DFT results

formula; symmetry; case; method; mh* (harmonic average over directions) [m_e]
KMgSb; P4/nmm; -4.5% biaxial strain in the (110) plane; DFT-PBEsol; 0.523